| crystal | space group | system | theory | remark | result |
|---|---|---|---|---|---|
| wurtzite GaN with Sc on 16.7% of the cation sites | - | (0001) film at 0% biaxial strain, one quasi-random Ga40Sc8N48 cell, uniform polarization reversal through the layered hexagonal structure | HSE06 on r2SCAN+rVV10 geometries | not checked against measurements | ferroelectric switching energy barrier 453.4 meV per formula unit |
| reaction Ru(cyclo[C(CH2CH3)CCHCHCH])(dmpd)* → Ru(dmpd)* + cyclo[C(CH2CH3)CCHCHCH]* on Ru(10-15) | - | dmpd: 2,4-dimethylpentadienyl | harmonic transition-state theory on rev-vdW-DF2 | this method missed its lab check on barriers | log10 of the forward rate coefficient in s⁻¹ at 200 °C 3.3; log10 of the forward rate coefficient in s⁻¹ at 300 °C 5.1; log10 of the forward rate coefficient in s⁻¹ at 400 °C 6.4; log10 of the reverse rate constant in s⁻¹ at 300 °C, per site at unit coverages 0.5 |
| am-InGaZnO4 | - | Ga atom (bonded to 5 O; 3.99 Å from the defect) at an O vacancy holding one H (charge -1; as H on metal; the missing O was bonded to 3 In and 1 Zn; nearest metals Zn at 1.7 Å, In at 2.0 Å, In at 2.3 Å, In at 2.3 Å and Zn at 3.0 Å) | r²SCAN | not checked against measurements; a learned potential made the glass; it may ionize in a larger cell; metals trap two of the electrons, and in HSE06 such forms are almost never as stable as charge +1; without the cell's charged background, about 0.2 eV higher per unit of positive charge; with the core hole its sign may differ | initial-state contribution to the Ga 1s binding energy shift from the average over Ga atoms in the defect-free film -0.02 eV; initial-state contribution to the Ga 1s binding energy shift, referenced to the same atom with no defect present -0.08 eV |
| fcc Ir(111) / Mo-terminated A15 Mo3Si(001) junction | - | from bottom to top, interface supercell of 15:4 surface cells, strain no more than 1.1%, close-packed rows 14° off those of the crystal before | r²SCAN | this method missed its lab check; an idealized interface | Ir/Mo3Si work of adhesion, Ir lower and Mo3Si upper 5.40 J m-2 |
| polar orthorhombic (Pca21) Hf0.5Zr0.5O2 with Bi on 18.8% of the cation sites and compensating vacancies on 4.69% of the O sites | - | stress-free, one quasi-random Hf13Zr13Bi6O61 cell | r²SCAN | not checked against measurements | a-axis lattice constant 5.325 angstrom; cell length b 5.132 angstrom; unit-cell parameter c 5.173 angstrom |
| gaseous GaOBr | - | name: bromooxogallium | binary-encounter-Bethe (BEB) theory on Hartree-Fock orbitals with an ωB97M-V threshold | not checked against measurements | σ_max (total electron-impact ionization) 8.16 Å²; incident electron energy at maximum ionization cross section 76 eV |
| the reaction AlH3F* → AlH3* + F* on Al/Ir-terminated IrAl(110) | - | - | harmonic transition-state theory on RPBE//rev-vdW-DF2 | a bond is so stretched that an adsorbate may be little more than its pieces | log10 of the reverse rate constant in s⁻¹ at 300 °C, per site at unit coverages 9.5 |
| adsorbed Ti cluster of size n = 2 on Mo(110) | - | best structure from the search, no reaction with the substrate | r2SCAN+rVV10 | this method missed its lab check | energy per atom to break the cluster up completely into isolated adatoms on the surface 0.07 eV; adatom detachment energy (one atom, final state an isolated adatom) 0.13 eV; E_f/atom, referenced to the bulk metal -0.03 eV; binding energy per atom relative to free atoms (positive = bound) 4.91 eV |
| hydrogenated amorphous carbon (a-C:H) with 36% H (modelled as C96H54) | - | one He atom, at one cell's bottleneck, in a ring of 26 C atoms, centred 1.47 Å from the nearest atom of the undisturbed glass, closest contact He to H 1.81 Å | r2SCAN on r2SCAN+rVV10 geometries | not checked against measurements; the glass is a bond-switching model | overall permeation barrier along the optimal minimum-energy path (MEP) through the glass, referenced to the isolated gas species 0.58 eV; energy barrier for diffusion along the easiest path through the glass (highest point minus lowest-energy site) 0.57 eV |
| monoclinic HfO2 | - | As incorporated on the O sublattice (As_O), O site with 3 Hf ligands, mean bond length 2.08 Å, net spin moment 0 μB when the charge is +5 and 1 μB when it is +4, metastable geometry at charge +4 | r²SCAN | it has rearranged away from the named sites; one charge is never the lowest (negative U); such values missed their lab check | PL band width W(0 K) for electron capture by the +5 state 0.40 eV |
| Ir(111), with a quarter layer of O in fcc hollows (2×2) | - | C atom (in C6H15O3Si; bonded to 2 H, O and C; C-O 1.42 Å, C-C 1.51 Å; one of 2 alike) of reacted Si(OEt)4 (split into C6H15O3Si (on Ir and O) and C2H5O (on Ir)), coverage 0.98 per nm² | r2SCAN+rVV10 | other products may be lower | C-H bond distance 1.10 angstrom; Δz above the uppermost heavy atom of the adsorbate-free surface 2.3 angstrom |
| gas-phase reaction Si(nPr)Cl3 + H2O → SiCl3(OH) + C3H8 | - | - | ωB97M(2)//PBE0-D3(BJ) | - | molar enthalpy of reaction, Δ_rH_m, at 298 K -86.0 kJ/mol |
| monoclinic ZrO2 | P21/c | Hg on Zr's site, net spin 0 μB at charge 0 and 1 μB at charge -1, in a metastable form at charge -1 | HSE06 | one charge is never the lowest (negative U) | acceptor ionization energy (0/-1) 4.03 eV; (0/-1) charge transition level below the CBM 1.26 eV |
| GaN | - | Tc-on-Ga substitution, most stable configuration of each charge state | DD-r2SCAN | not checked against measurements | (+2/+1) charge transition level above the VBM 1.78 eV; pressure derivative of the (+2/+1) level position above the valence-band maximum -7 meV/GPa; pressure coefficient of EC − ε(+2/+1) 45 meV/GPa |
| substitutional N on the O site in amorphous Ga-Zn-O (Ga:Zn = 5:1) | - | O site, d(Ga–O) = 1.83, 1.84, 1.92 Å in the defect-free cell, EF = E_CBM, chemical potentials from ½N2 and ½O2 | r²SCAN | a learned potential made the glass; not checked against measurements, and a related check on crystals missed; one site in one model | energy required to form the defect in charge state +1 6.53 eV; energy required to form the defect in charge state -1 3.07 eV |
| OH-terminated amorphous SiO2 (4.1 OH nm⁻²) | - | reaction [C4H12NSi]* + Mo(CO)6 → [C4H12NSi]Mo(CO)5* + CO at a full inhibitor layer of bis(dimethylamino)dimethylsilane (bound by SiMe2(NMe2)2 + H* → SiC4H12N* + C2H7N; 2.1 per nm²), less one molecule per cell,, slab cell with a surface area of 1.45 nm² | optB88-vdW//r2SCAN+rVV10 | not checked against measurements; an unconfirmed saddle; one patch of a glass that a learned potential made; the reference layer relaxed to a lower form; the slab has a lower form | ETS − E(separated reactants) 1.03 eV; ΔE‡ (from the adsorbed state) 1.84 eV |
| gaseous MnI(CO)5 | - | name: pentacarbonyliodomanganese | B2GP-PLYP-D3(BJ)//ωB97X-D3(BJ) | not checked against measurements; the double hybrid and the other functionals disagree; an electronic state is unsure | IE_v 9.26 eV |
| the reaction CH3C(N)(O)N* → CH3C(O)N* + N* on Cu(111) | - | - | r2SCAN+rVV10//rev-vdW-DF2 | the same calculation in rev-vdW-DF2 missed its lab check | forward barrier Ea,fwd, referenced to the adsorbed reactant 0.25 eV |
| gas-phase reaction Cd(OiPr)2 → Cd(OiPr) + OiPr | - | - | a collision-limit estimate on PBE0-D3(BJ) | not checked against measurements | log10 of an upper bound on the high-pressure rate constant in s⁻¹ at 200 °C -10.3; log10 of an upper bound on the high-pressure rate constant in s⁻¹ at 300 °C -5.0; log10 of an upper bound on the high-pressure rate constant in s⁻¹ at 400 °C -1.3 |
| clean TiN (100) facet | - | reaction [C4H9S]* + Mo(cht)(CO)3 → [C4H9S]Mo(cht)(CO)2* + CO (Mo(cht)(CO)3 = tricarbonyl(cycloheptatriene)molybdenum) at a full inhibitor layer of butanethiol (bound by BuSH → C4H9S* + ½ H2; 5.6 per nm²), supercell area 1.78 nm², p_gas = 10 Pa | transition-state theory on r2SCAN+rVV10 | not checked against measurements; from a constrained structure, not a true saddle; the reference layer relaxed to a lower form; with estimated vibrations | log10 of the reaction probability per surface collision at 250 °C -53.3 |
| gas-phase reaction InH2(OMe) → InH3 + HCHO | - | - | CCSD(T)//PBE0-D3(BJ) | not checked against measurements | ΔH‡_298K for a single step 125.0 kJ/mol |
| GeH4 on β-Si3N4(0001) with surface coverages of 6.0 NH2/nm² and 6.0 NH/nm² | - | non-dissociative adsorption, θ = 0.67 nm⁻² | r2SCAN+rVV10 | not checked against measurements | adsorption energy, defined as E(adsorbate/surface) − E(surface) − E(free adsorbate) -0.23 eV |
| amorphous H12Si108 (a-Si:H, 10 at.% H) | - | one CO2 molecule, transition state at the bottleneck of one cell, ring of 16 Si atoms, centered 1.52 Å from the nearest atom of the unperturbed glass, shortest contact C–H 1.97 Å | r2SCAN+rVV10 | a learned potential made the glass; for the intact gas, which may also react with the glass | total Bader charge of the molecule -0.11 e; r_max (longest bond in the molecule) 1.172 angstrom; largest atomic displacement u_max (glass atoms only) 0.77 angstrom; E_strain (glass) 0.84 eV |
| AlH2(N(CH3)2)* on mixed Al/Ni-terminated NiAl(110) | - | - | detailed balance with unit sticking on rev-vdW-DF2 | this method missed its lab check on binding energies | log₁₀ of the desorption rate coefficient in s⁻¹ at 200 °C -6.7; log₁₀ of the desorption rate coefficient in s⁻¹ at 300 °C -2.4; log₁₀ of the desorption rate coefficient in s⁻¹ at 400 °C 0.5 |
| 2H-WS2 | P63/mmc, no. 194 | Au incorporated on the W sublattice (Au_W) | HSE06 | - | closest gold–sulfur distance, charge state 0 2.34 angstrom; off-center distance of the Au dopant, charge state 0 0.51 angstrom; closest gold–sulfur distance, charge state -1 2.37 angstrom; off-center distance of the Au dopant, charge state -1 0.62 angstrom; closest gold–sulfur distance, charge state -2 2.33 angstrom; off-center distance of the Au dopant, charge state -2 0.51 angstrom |
| neon–krypton neutral-atom pair in isolation | - | lowest electronic state found, unrestricted calculation | scalar-relativistic r2SCAN | - | Nα − Nβ at R = 0.15 Å 2; Nα − Nβ at R = 0.2 Å 2; Nα − Nβ at R = 0.25 Å 2; Nα − Nβ at R = 0.3 Å 2; Nα − Nβ at R = 0.35 Å 0.00; Nα − Nβ at R = 0.4 Å 0.00 |
| Σ7 (321)[-111] symmetric tilt grain boundary in fluorite NiSi2 | - | - | PBEsol | not checked against measurements | work of separation of the interface 2.02 J m-2 |
| wurtzite AlN | - | (0001) film at -2% biaxial strain | r2SCAN+rVV10 | - | mean atomic charge of Al from Bader analysis 2.50 e; mean atomic charge of N from Bader analysis -2.50 e |
| amorphous AlOF | - | ligand transfer F* + AlCl(CH3)2 → Cl* + AlF(CH3)2, which hands Cl to a top Al atom (originally bonded to 4 F and 2 O), 1.39 nm² cell | transition-state theory on rev-vdW-DF2//r2SCAN+rVV10 | r2SCAN+rVV10 missed its lab check on barriers; a higher saddle may lie on the way; a lower path may exist; one site of one small amorphous model; the barrier may be largely the molecule's release from another site; the products lie above the transition state; the starting site has a lower form | log10 r (r in s⁻¹ per free site) from the gas phase at 1 Torr, 250 °C -4.0; log10 r (r in s⁻¹ per free site) from the gas phase at 1 Torr, 350 °C -3.5; log10 k (k in s⁻¹) at 150 °C, starting from the adsorbed state -7.2; log10 k (k in s⁻¹) at 250 °C, starting from the adsorbed state -3.5; log10 k (k in s⁻¹) at 350 °C, starting from the adsorbed state -1.0 |
| SiCl4 on unpassivated In0.5Ga0.5As(110) | - | non-dissociative adsorption, θ = 0.69 nm⁻² | r2SCAN+rVV10 | the alloy is an ordered stand-in; at best metastable, as a reacted form is lower in r2SCAN+rVV10 | surface deformation energy 0.01 eV; E(adsorbate in adsorbed geometry) − E(relaxed free adsorbate) 0.01 eV; interaction energy between the distorted adsorbate and distorted surface -0.52 eV; nonlocal correlation contribution to the adsorption energy (dispersion) -0.32 eV; ΔZPE of adsorption 0.01 eV; maximum adsorbate vibrational wavenumber (harmonic approximation) 622 cm-1 |
| perovskite-structured SrZrO3 | - | (001) epilayer with -2% biaxial strain, sp. gr. P21/m | HSE06 on r2SCAN+rVV10 geometries | not checked against measurements | theoretical electronic band gap 5.42 eV |
| amorphous indium gallium zinc oxide with an atomic ratio of In:Ga:Zn = 1:1:2 | - | O atom (neighbours Ga at 1.82 Å (which has 4 O), Ga at 1.86 Å (4 O), Ga at 2.26 Å (6 O); 3.68 Å from the defect) at an O vacancy holding one H (charge +1; as H on metal; the missing O was bonded to 1 In and 2 Zn; nearest metals Zn at 1.8 Å, In at 2.0 Å, Zn at 2.8 Å, Zn at 2.9 Å and Zn at 3.0 Å) | r2SCAN ΔSCF | not checked against measurements; a learned potential made the glass; without the cell's charged background, about 0.2 eV higher per unit of positive charge | O 1s XPS binding energy shift vs. the mean over O atoms in the defect-free film 0.24 eV |